Simulation summary

crystal & space group & case & functional & remark & result \\
\hline
H* on Ru(0001) with 15.7 pre-adsorbed Si* per nm² & - & in-plane cell area 1.59 nm² & optB88-vdW//rev-vdW-DF2 & the same calculation in rev-vdW-DF2 missed its lab check on clean surfaces; the search may have missed a lower arrangement of the layer & reaction energy of formation from gaseous H$_2$ -0.35 eV \\
antipolar orthorhombic (Pbca) HfO2 & - & clamped to the polar phase's (101) plane at 0% biaxial strain, in its own lowest orientation & HSE06 on r2SCAN+rVV10 geometries & not checked against measurements & calculated bandgap 6.04 eV \\
rutile O$_2$Sn & P4$_2$/mnm, #136 & substitutional C on the O site (C$_{\mathrm{O}}$), charge +2, C1 symmetry, local vibrational mode: the 2nd highest of 3, mainly a stretch of O-C & PBEsol at r2SCAN's lattice & its lab check passed, but had no case like this & ω$_{harm}$ 1246 cm^-1 \\
Si2N2O & Cmc21 & Al on Si's site, in its lowest form at each charge & DD-r2SCAN & not checked against measurements & trace of the relaxation volume tensor for q = +1, E$_F$ at the VBM 4.6 Å³; relaxation volume (charge state +1, electron reservoir at the CBM) 14.8 Å³ \\
SiO$_2$(101) surface (α-cristobalite) bearing 4.9 OH/nm² as single silanols & - & reaction O-AlEt2* + H2O → O-AlEt(OH)* + C2H6 (co-reactant's ligand exchange; following O-H* + AlEt3 → O-AlEt2* + C2H6; the grafted Al is bonded to one O and one OH of the surface), A = 1.63 nm² per surface cell & transition-state theory on ωB97M-V//r2SCAN+rVV10 with a CCSD(T) cluster correction & r2SCAN+rVV10 missed its lab check on barriers & log10 of the rate constant in s⁻¹ from the adsorbed state at 400 °C 5.9 \\
amorphous InGaZnO4 of low density (5.53 g/cm³) & - & O atom (bonded to 1 Ga and 2 Zn; 3.20 Å from the defect) at an O vacancy holding one H (charge -1; as H on metal; the missing O was bonded to 1 Ga and 2 Zn; nearest metals Zn at 1.8 Å, Zn at 2.5 Å, Ga at 2.7 Å, Zn at 3.4 Å and Ga at 3.8 Å) & HSE06 on r2SCAN geometries & such values missed their lab check; a learned potential made the glass; metals trap two of the electrons, and in HSE06 such forms are almost never as stable as charge +1 & ¹⁷O quadrupolar coupling constant C_Q 5.48 MHz \\
AlMe3 adsorbed on AlN(0001), with three F for every four top Al atoms & - & not dissociated, surface concentration 1.00E14 cm-2 & r2SCAN+rVV10 & not checked against measurements; the slab has an unscreened polarization field; a bond of the surface opens & E$_{ads}$ (vs. ½ Al2Me6) -2.93 eV \\
C$_2$H$_6$* dissociation to 2 CH$_3$* on the Al/Ni termination of NiAl(110) & - & - & optB88-vdW//rev-vdW-DF2 & the same calculation in rev-vdW-DF2 missed its lab check; the surface itself rearranges & forward activation barrier from the adsorbed reactant 2.87 eV; E$_a$,app (from the gas-phase reactant) 2.62 eV \\
NiSi(010) (Pnma, b < a and b < c) with 0.9 F atoms per nm² adsorbed on the clean surface & - & reaction 1/2 F2(g) → F(surface), surface area of 1.13 nm² per cell & rev-vdW-DF2//r2SCAN+rVV10 & not checked against measurements; a rebuilt layer, which a real surface needn't reach; the starting surface has a lower form & average ΔE of reaction over the coverage range from zero to the present coverage -4.40 eV \\
amorphous form of Ga$_2$O$_3$ & - & Ga atom (bonded to 4 O at 1.83 to 1.87 Å) (the 2nd highest in coupling of 3 such), sample 1, generated by quenching, no defect introduced & r2SCAN with semicore states & such values missed their lab check; a learned potential made the glass & C_Q (e²qQ/h) of ⁷¹Ga -14.8 MHz \\
Pca2_1 ZrO$_2$:Nb with 12.5% Nb and 3.12% charge-compensating vacancies, both on the cation sublattice & - & stress-free, Zr$_{27}$Nb$_4$O$_{64}$ SQS supercell, one configuration & r2SCAN+rVV10 & - & effective coordination number (ECN) of Nb 5.9; average bond distance of Nb to its bonded neighbors 2.019 Å; effective coordination number (ECN) of Zr 6.7; average bond distance of Zr to its bonded neighbors 2.140 Å; effective coordination number (ECN) of O 3.2; average bond distance of O to its bonded neighbors 2.119 Å \\
decomposition of surface-bound CH$_3$CH$_2$CH$_3$ to surface-bound CH$_3$CH$_2$CH$_2$ and hydrogen adatom on Ir(111) & - & - & rev-vdW-DF2 & not checked against measurements & reaction energy E$_{rxn}$, non-interacting separate adsorbates -0.08 eV \\
reaction AlH(acac)* → Al(acac)* + H* on Cu(111) & - & acac: acetylacetonate & harmonic transition-state theory on rev-vdW-DF2 & this method missed its lab check on barriers & log10(k$_1$/s⁻¹), forward step, T = 200 °C 10.9; log10(k$_1$/s⁻¹), forward step, T = 300 °C 11.3; log10(k$_1$/s⁻¹), forward step, T = 400 °C 11.6; log10 of the reverse rate constant in s⁻¹ at 300 °C, per site at unit coverages 10.9 \\
a (001) superlattice of rutile TiO2 and HfO2 & - & 2 and 2 cation planes in turn, stress-free, space group I-4, the ideal rutile cell's axes a ≤ b & PBEsol & not checked against measurements; functionals give different space groups & a 4.717 Å; b-axis lattice constant 4.717 Å; c 3.080 Å; cell volume per formula unit 34.27 Å³ \\
non-crystalline In-Ga oxide of metal composition In:Ga = 1:1 & - & O atom (bonded to 1 In and 2 Ga; to 2 In and 1 Ga without the defect; 3.04 Å from the defect) at an O vacancy (charge +2; the missing O was bonded to 1 In and 2 Ga; nearest metals Ga at 1.9 Å, In at 2.5 Å, Ga at 2.7 Å, In at 3.4 Å and Ga at 3.5 Å) & r2SCAN & such values missed their lab check; a learned potential made the glass; includes a lasting rearrangement of the glass; the sign means little, as η is near 1 & ¹⁷O quadrupolar coupling constant C_Q 3.53 MHz; asymmetry parameter η of the electric field gradient tensor 0.93 \\
ZrN & Fm-3m & randomly placed H atoms on N sites, 12.0 per 100 lattice sites, or 24% of the N sites, atoms at rest, averaged over directions & PBEsol + Kubo-Greenwood & not checked against measurements & ρ$_0$ 149 μΩ cm; concentration-normalised residual resistivity of the defects 12 μΩ cm per % of sites \\